Calculated properties

crystal, space group, system, theory, remark, result
C3N3Nb5Ta, #156, -, GGA-PBEsol, without LO-TO splitting, highest optical phonon frequency at Γ 733 cm-1
Cl4CsOTa, #5, -, r²SCAN+D3(BJ)-ATM, -, average high-frequency dielectric constant 3.304; long-wavelength refractive index n∞ averaged over polarisation directions 1.818
Al2As2In3P3, #44, -2% (001) biaxial strain, GGA-PBEsol, -, lowest zone-centre optic mode frequency (negative when imaginary) 42.83 cm-1
BaMg2As2, C2/m, -, r2SCAN meta-GGA, -, a 7.759 Å; lattice constant b 4.481 Å; length of lattice vector c 7.755 Å; crystal density 4.136 g cm⁻³; average nearest-neighbor distance 2.829 Å; avg. distance from Ba to its 6 NNs 3.350 Å